{"compound": "silicon", "system": "Ca at a substitutional site", "method": "HSE06", "most positive stable charge [e]": 1}